Simulation summary

crystal & space group & system & measured & method & result \\
\hline
MoTe$_2$ & - & sheet, two monolayers stacked with a 180° twist, tellurium above tellurium & - & rev-vdW-DF2 & length of lattice vector a 3.529 angstrom; average nearest-neighbor distance ⟨d$_{NN}$⟩ 2.729 angstrom; vertical distance between the top and bottom atoms 11.40 angstrom; center-to-center interlayer distance 7.769 angstrom \\
Ag2CuSn & Pm & - & - & GGA-PBEsol & length of lattice vector a 5.030 angstrom; b-axis lattice constant 4.615 angstrom; lattice parameter c 5.792 angstrom; mass density 9.830 g cm⁻³; average nearest-neighbor distance ⟨d$_{NN}$⟩ 2.795 angstrom; interaxial angle β in the conventional cell 90.19 degrees \\
Ga2SeS & - & sheet & - & PBE+D3(BJ) & length of lattice vector a 3.692 angstrom; average nearest-neighbor distance ⟨d$_{NN}$⟩ 2.420 angstrom; vertical distance between the top and bottom atoms 4.750 angstrom \\
ordered ZnSe$_{0.5}$S$_{0.5}$ & P$\bar{4}$m2, tetragonal & - & - & GGA-PBE & length of lattice vector a 3.954 angstrom; lattice parameter c 5.589 angstrom; mass density 4.595 g cm⁻³; average nearest-neighbor distance ⟨d$_{NN}$⟩ 2.400 angstrom; Se–neighbour distance averaged over the 4 closest atoms 2.464 angstrom \\
SnSSe & - & sheet, two layers, turned 180°, Se over Se & - & PBE+D3(BJ) & length of lattice vector a 3.744 angstrom; average nearest-neighbor distance ⟨d$_{NN}$⟩ 2.639 angstrom; vertical distance between the top and bottom atoms 8.979 angstrom; center-to-center interlayer distance 5.902 angstrom \\
BiSbTe$_3$ & - & sheet & - & PBE+D3(BJ) & length of lattice vector a 4.290 angstrom; average nearest-neighbor distance ⟨d$_{NN}$⟩ 3.051 angstrom; vertical distance between the top and bottom atoms 7.500 angstrom \\
SnSe$_2$ & - & sheet, two monolayers in the same orientation, selenium above selenium & - & r2SCAN+D3(BJ) & length of lattice vector a 3.817 angstrom; average nearest-neighbor distance ⟨d$_{NN}$⟩ 2.711 angstrom; vertical distance between the top and bottom atoms 10.14 angstrom; center-to-center interlayer distance 6.984 angstrom \\
FeCo$_2$ & P$\bar{6}$m2, hexagonal & - & - & GGA-PBE & length of lattice vector a 2.494 angstrom; lattice parameter c 12.40 angstrom; mass density 8.633 g cm⁻³; average nearest-neighbor distance ⟨d$_{NN}$⟩ 2.481 angstrom; Co–neighbour distance averaged over the 12 closest atoms 2.501 angstrom \\
ZrS$_2$ & - & sheet, two monolayers stacked with a 180° twist, sulfur above sulfur & - & PBE+D3(BJ) & length of lattice vector a 3.637 angstrom; average nearest-neighbor distance ⟨d$_{NN}$⟩ 2.556 angstrom; vertical distance between the top and bottom atoms 9.190 angstrom; center-to-center interlayer distance 6.270 angstrom \\
GaSe & - & sheet, two layers, parallel, Se over a hollow & - & PBE+D3(BJ) & length of lattice vector a 3.778 angstrom; average nearest-neighbor distance ⟨d$_{NN}$⟩ 2.468 angstrom; vertical distance between the top and bottom atoms 12.79 angstrom; center-to-center interlayer distance 7.961 angstrom \\
GeSb$_2$S$_4$ & - & sheet, two monolayers in the same orientation, sulfur above sulfur & - & rev-vdW-DF2 & length of lattice vector a 3.842 angstrom; average nearest-neighbor distance ⟨d$_{NN}$⟩ 2.656 angstrom; vertical distance between the top and bottom atoms 23.66 angstrom; center-to-center interlayer distance 13.60 angstrom \\
NiSO & - & sheet, bilayer, one layer rotated by 180°, O directly above Ni & - & rev-vdW-DF2 & length of lattice vector a 3.065 angstrom; average nearest-neighbor distance ⟨d$_{NN}$⟩ 2.047 angstrom; vertical distance between the top and bottom atoms 6.790 angstrom; center-to-center interlayer distance 4.631 angstrom \\
TiSSe & - & sheet, bilayer, one layer rotated by 180°, S directly above Se & - & PBE+D3(BJ) & length of lattice vector a 3.423 angstrom; average nearest-neighbor distance ⟨d$_{NN}$⟩ 2.453 angstrom; vertical distance between the top and bottom atoms 9.325 angstrom; center-to-center interlayer distance 6.328 angstrom \\
wurtzite AlP & P63mc & - & AlP (cubic, F-43m): density 2.4 g/cm³ (300 K) & GGA-PBE & length of lattice vector a 3.886 angstrom; lattice parameter c 6.379 angstrom; mass density 2.307 g cm⁻³; average nearest-neighbor distance ⟨d$_{NN}$⟩ 2.382 angstrom; Al–neighbour distance averaged over the 4 closest atoms 2.384 angstrom \\
ordered In$_{0.5}$Ga$_{0.5}$Te & - & sheet, two monolayers in the same orientation, tellurium above tellurium & - & PBE+D3(BJ) & length of lattice vector a 4.174 angstrom; average nearest-neighbor distance ⟨d$_{NN}$⟩ 2.690 angstrom; vertical distance between the top and bottom atoms 14.72 angstrom; center-to-center interlayer distance 9.391 angstrom \\
PbBi$_2$Te$_4$ & - & sheet, bilayer, 0° twist, Te atop Bi & - & rev-vdW-DF2 & length of lattice vector a 4.439 angstrom; average nearest-neighbor distance ⟨d$_{NN}$⟩ 3.144 angstrom; vertical distance between the top and bottom atoms 25.94 angstrom; center-to-center interlayer distance 14.53 angstrom \\
Os & P6$_3$/mmc, hexagonal & - & a = 2.74, c = 4.33 Å (hexagonal), density 22.4 g/cm³ (hcp, 298 K) & GGA-PBEsol & length of lattice vector a 2.729 angstrom; lattice parameter c 4.311 angstrom; mass density 22.72 g cm⁻³; average nearest-neighbor distance ⟨d$_{NN}$⟩ 2.670 angstrom; Os–neighbour distance averaged over the 12 closest atoms 2.700 angstrom \\
WSTe & P6$_3$mc, hexagonal & - & - & PBE+D3(BJ) & length of lattice vector a 3.319 angstrom; lattice parameter c 12.84 angstrom; mass density 9.316 g cm⁻³; average nearest-neighbor distance ⟨d$_{NN}$⟩ 2.523 angstrom; W–neighbour distance averaged over the 6 closest atoms 2.572 angstrom \\
GaS & - & sheet & - & PBE+D3(BJ) & length of lattice vector a 3.605 angstrom; average nearest-neighbor distance ⟨d$_{NN}$⟩ 2.357 angstrom; vertical distance between the top and bottom atoms 4.671 angstrom \\
Pt2GeSi & Pmn21 & - & - & GGA-PBE & length of lattice vector a 3.665 angstrom; b-axis lattice constant 5.804 angstrom; lattice parameter c 6.059 angstrom; mass density 12.65 g cm⁻³; average nearest-neighbor distance ⟨d$_{NN}$⟩ 2.480 angstrom; Pt–neighbour distance averaged over the 10 closest atoms 2.738 angstrom \\
MgCl$_2$ & - & sheet, two monolayers stacked with a 180° twist, chlorine above chlorine & - & PBE+D3(BJ) & length of lattice vector a 3.622 angstrom; average nearest-neighbor distance ⟨d$_{NN}$⟩ 2.506 angstrom; vertical distance between the top and bottom atoms 9.164 angstrom; center-to-center interlayer distance 6.399 angstrom \\
ordered In$_{0.5}$Ga$_{0.25}$Al$_{0.25}$As & Pm, monoclinic & - & - & GGA-PBE & length of lattice vector a 6.940 angstrom; b-axis lattice constant 4.210 angstrom; lattice parameter c 7.276 angstrom; mass density 4.890 g cm⁻³; average nearest-neighbor distance ⟨d$_{NN}$⟩ 2.536 angstrom; interaxial angle β in the conventional cell 90.01 degrees \\
IrNi3 & R-3m & - & - & GGA-PBE & length of lattice vector a 2.613 angstrom; lattice parameter c 24.65 angstrom; mass density 12.58 g cm⁻³; average nearest-neighbor distance ⟨d$_{NN}$⟩ 2.520 angstrom; Ni–neighbour distance averaged over the 12 closest atoms 2.572 angstrom \\
GaCBr & - & sheet, bilayer, one layer rotated by 180°, Br directly above Ga & - & PBE+D3(BJ) & length of lattice vector a 3.410 angstrom; average nearest-neighbor distance ⟨d$_{NN}$⟩ 2.073 angstrom; vertical distance between the top and bottom atoms 17.12 angstrom; center-to-center interlayer distance 10.19 angstrom \\